Calculated properties

bare Ru(0001) versus amorphous SiO2 with 4.1 OH per nm², initial uptake of bis(cyclopentadienyl)ruthenium after the inhibitor butylphosphonic acid (100 Pa; a full layer wherever it stays), precursor at 10 Pa
functional: transition-state theory on rev-vdW-DF2//r2SCAN+rVV10 (no better than guessing on published processes)
remark: this method missed its lab check on sticking probabilities; first steps on ideal surfaces, not a film's selectivity; one patch of a glass that a learned potential made; the slab has a lower form; this approach missed its lab check on selectivity; uptake on Ru(0001) is rough
log10 of the uptake rate on Ru(0001) over that on SiO2 (150 °C): -27.6
log10 of the uptake rate on Ru(0001) over that on SiO2 (250 °C): -22.2